First-principles data

formula & space group & case & theory & remark & result \\
\hline
Ru$_2$Rh$_4$CoCu & C222, orthorhombic & - & MACE-MPA-0 (machine-learned potential) & without LO-TO splitting & ω$_{max}$(Γ) 220 cm-1 \\
Cd3PbTe4 & P-43m & - & hybrid DFT (HSE06) & - & computed band gap 1.08 eV \\
La$_2$Co$_2$PbGe$_3$Si$_2$ & Ima2, orthorhombic & - & DFT (PBEsol) & - & V/N 18.7 Å³/atom \\
K$_2$UO$_4$ & I4/mmm, tetragonal & - & DSH & - & computed band gap 6.20 eV \\
C$_{20}$H$_{28}$I$_2$O$_4$ & P2$_1$/c, monoclinic & - & rVV10 & - & modulus of rigidity (Hill average) 5.00 GPa; E$_{VRH}$ 13.03 GPa; Poisson's ratio from the Hill-averaged bulk and shear moduli 0.303 \\
TiNbMo$_2$O$_6$ & R3, rhombohedral & - & DFT (r2SCAN) & doubtful & formation energy -2.32 eV/atom \\
Zr$_2$RuSi$_3$ & P6$_3$/mmc, hexagonal & - & DFT (PBEsol) & - & electronic density of states near the Fermi level (within about 0.4 eV) 0.564 states/eV per atom \\
PbIn$_2$SnO$_6$ & R-3, rhombohedral & under 6 GPa & GLLB-SC & - & electron band mass 0.34 m_0 \\
ordered Cd$_{0.25}$Hg$_{0.75}$S & Pmm2, orthorhombic & - & hybrid DFT (HSE06) & - & computed band gap 0.80 eV \\
B6As5Sb & Pm & -1% biaxial strain in the (100) plane & GFN1-xTB (tight binding) & - & electron band mass 0.33 m_0 \\
FeCoPtPd & Pmmm, orthorhombic & - & PBEsol+SOC & - & net magnetic moment μ 1.35 μB/atom \\
MnCo2Al & Pm-3m & - & DFT (r2SCAN) & - & spin polarization near E$_F$ 21.05 %; largest single-site spin moment (m$_{max}$) 3.221 μB; ΔE relative to the Fm-3m configuration 47.12 meV/atom \\
Sr$_2$PdPt$_5$Al$_4$ & Cmmm, orthorhombic & - & DFT (LDA) & - & V/N 17.5 Å³/atom \\
Mg$_4$NiPdGe$_2$ & P-6m2, hexagonal & - & PET-OMat-S (machine-learned potential) & without LO-TO splitting & ω$_{max}$(Γ) 314 cm-1 \\
C$_{16}$H$_4$F$_6$P$_2$Se$_2$ & P-1, triclinic & under 1.5 GPa & optB88-vdW & - & electron band mass 3.93 m_0 \\
Cs2TlAlCl6 & Fm-3m & +1.5% biaxial strain in the (111) plane, other dimensions held & hybrid DFT (HSE06) & - & computed smallest direct gap 5.279 eV; hole effective mass m$_h$* harmonically averaged over directions 1.323 m_0; ΔE vs. the undeformed cell 1.408 meV/atom; average in-plane normal stress (+ tensile, − compressive) 0.588 GPa \\